Simulation summary

* (0001) hexagonal Ru<sub>3</sub>W surface (space group No. 194): r2SCAN+rVV10 work function 4.78 eV